## kyawthuite (BiSbO4) (No. 15), neutral Bi on the Sb site (BiSb), simulation box of 36 atoms
DFT (r2SCAN) results
mean outward shift of the defect site's first shell of neighbours: 0.103 Å
largest shift of a host atom: 0.134 Å

## zinc-blende InAs (F-43m), Se substituting for As, 1 in 16
DFT-PBE results
lattice constant a: 6.199 Å
mean distance from the doped site to its 4 nearest neighbours: 2.788 Å
change in volume per atom: 1.246 %

## monoclinic CoNiGeSi (No. 4), (100) surface, film thickness 4.5 Å
DFT-PBEsol results
work function: 4.68 eV

## orthorhombic Hf2TaC3 (No. 71)
DFT-PBEsol results
remark: doubtful: it includes the strain energy of another functional's geometry
energy of mixing from TaC and HfC in the Fm-3m structure: -33.87 meV/atom